First-principles data

According to HSE06 on r2SCAN geometries, an extra iridium atom in organosilicate glass (SiCOH) with one methyl group per three Si (net charge +2, Fermi energy at midgap, cell average over ground-state sites) (remark: not checked against measurements; the glass is a bond-switching model) has a solution energy with a gas-phase Ir atom as reference of 0.85 eV.
At the r2SCAN ΔSCF level, the Mg-S pair (MgHf–SO) in baddeleyite-type HfO₂ (charge -2, on the O site with 3 Hf at 2.04 to 2.14 Å, atom: S with 1 Mg at 2.32 Å, 4 Hf at 2.39 to 3.12 Å and 6 O at 2.74 to 2.94 Å, part of the defect) (remark: such values missed their lab check, which had only other elements) shows a S 2p core-level binding energy shift relative to substitutional S on the O site in charge state 0 of -0.78 eV, an initial-state S 2p binding-energy shift with respect to the S_O defect with charge 0 of -0.80 eV and a final-state contribution to the S 2p core-level shift relative to S on the O site in charge state 0 of 0.02 eV.